Simulation summary

CuCl (110) (F-43m)/ZnSiAs2 (110) (I-42d) interface; r²SCAN+rVV10 with HSE06 band edges (remark: this method missed its lab check); valence offset (film less substrate): -0.65 eV; conduction offset (film less substrate): 0.02 eV
AlAs (110) (F-43m)/InP (110) (F-43m) interface; HSE06; valence offset (film less substrate): -0.18 eV
Sb2AsS2 (20-1) (C2/m)/GeTe (100) (Fm-3m) interface; r²SCAN+rVV10 with HSE06 band edges; valence offset (film less substrate): -0.21 eV; conduction offset (film less substrate): 0.11 eV
LaOS (201) (Cmce)/Zn2SnO4 (010) (Imma) [spinel (110)] interface; r²SCAN+rVV10 with HSE06 band edges; valence offset (film less substrate): 1.95 eV; conduction offset (film less substrate): 1.65 eV
YPtSb (110) (F-43m)/LaSeF (10-12) (P63/mmc) interface; r²SCAN+rVV10 with HSE06 band edges; valence offset (film less substrate): 1.89 eV; conduction offset (film less substrate): 0.09 eV
GaAs (110) (F-43m)/SnO2 (100) (P42/mnm) interface; r²SCAN+rVV10 with HSE06 band edges; valence offset (film less substrate): 3.20 eV; conduction offset (film less substrate): 1.65 eV
La2O3 (01-11) (P-3m1)/NaInSe2 (10-11) (R-3m) interface; r²SCAN+rVV10 with HSE06 band edges; valence offset (film less substrate): -0.66 eV; conduction offset (film less substrate): 2.84 eV
ScAlN2 (010) (Pmc21) [wurtzite (10-10)]/BaHI (001) (P4/nmm) interface; r²SCAN+rVV10 with HSE06 band edges; valence offset (film less substrate): 1.74 eV; conduction offset (film less substrate): 2.46 eV
ZnSnAs2 (100) (I-42d)/GaSb (100) (F-43m) interface, fit 2; HSE06 (remark: not checked against measurements); valence offset (film less substrate): -0.37 eV; conduction offset (film less substrate): -0.36 eV
GeAsSe (001) (Pnna)/Cs2ZrCl6 (100) (Fm-3m) interface; r²SCAN+rVV10 with HSE06 band edges; valence offset (film less substrate): 0.87 eV; conduction offset (film less substrate): -1.77 eV
InGaSb2 (100) (P-4m2) [zincblende (110)]/CdTe (110) (F-43m) interface; HSE06 (remark: not checked against measurements); valence offset (film less substrate): 0.79 eV; conduction offset (film less substrate): -0.39 eV
SrIn2O4 (100) (Pnma)/Pd3P2S8 (0001) (P-3m1) interface; r²SCAN+rVV10 with HSE06 band edges; valence offset (film less substrate): -0.14 eV; conduction offset (film less substrate): 0.82 eV
Ge (110) (Fd-3m)/ZnGeAs2 (110) (I-42d) interface; r²SCAN+rVV10 with dielectric-dependent hybrid r²SCAN band edges (remark: not checked against measurements); valence offset (film less substrate): 0.48 eV; conduction offset (film less substrate): 0.12 eV
Mg3BN3 (10-10) (P63/mmc)/SrV2O6 (101) (Pnma) interface; r²SCAN+rVV10 with HSE06 band edges; valence offset (film less substrate): 2.87 eV; conduction offset (film less substrate): 1.24 eV
AgInTe2 (110) (I-42d)/GaP (110) (F-43m) interface; r²SCAN+rVV10 with HSE06 band edges; valence offset (film less substrate): 0.22 eV; conduction offset (film less substrate): -1.20 eV
CuInSe2 (101) (I-42d)/CuGaSe2 (101) (I-42d) interface, fit 2; r²SCAN+rVV10 with dielectric-dependent hybrid r²SCAN band edges (remark: not checked against measurements); valence offset (film less substrate): -0.04 eV; conduction offset (film less substrate): -0.58 eV
ZnSnAs2 (110) (I-42d)/InGaAs2 (112) (P-4m2) [zincblende (110)] interface, fit 2; r²SCAN+rVV10 with HSE06 band edges (remark: not checked against measurements); valence offset (film less substrate): 0.00 eV; conduction offset (film less substrate): 0.08 eV
P42/nmc ZrO2(100) on I-42d CaGeN2(100); r²SCAN+rVV10 with HSE06 band edges; valence offset (film less substrate): -1.89 eV; conduction offset (film less substrate): -0.21 eV
NiCl2 (0001) (R-3m)/BaTe (100) (Fm-3m) interface; r²SCAN+rVV10 with HSE06 band edges; valence offset (film less substrate): -2.99 eV; conduction offset (film less substrate): -0.80 eV
BiFeO3 (11-20) (R3c)/BaMg2Sb2 (10-11) (P-3m1) interface; r²SCAN+rVV10 with HSE06 band edges; valence offset (film less substrate): -2.52 eV; conduction offset (film less substrate): -0.31 eV
ZrCl2 (0001) (R3m)/CdSe (110) (F-43m) interface; r²SCAN+rVV10 with HSE06 band edges; valence offset (film less substrate): 1.59 eV; conduction offset (film less substrate): 1.56 eV
As2Te3 (100) (C2/m)/BaCu4S3 (010) (Cmcm) interface; r²SCAN+rVV10 with HSE06 band edges; valence offset (film less substrate): -0.27 eV; conduction offset (film less substrate): -0.47 eV
Pnma SrV2O6(001) on P63/mmc InSe(0001); r²SCAN+rVV10 with HSE06 band edges; valence offset (film less substrate): -2.45 eV; conduction offset (film less substrate): 0.63 eV
MgGeN2 (010) (Pna21)/InN (10-10) (P63mc) interface; r²SCAN+rVV10 with HSE06 band edges; valence offset (film less substrate): -1.33 eV; conduction offset (film less substrate): 2.15 eV